Calculated properties

[hybrid DFT (HSE06)] Ag7Cu2(100) slab in No. 2, 19.2 Å thick film (remark: doubtful: a label or description may not fit the structure that was computed): work function = 4.04 eV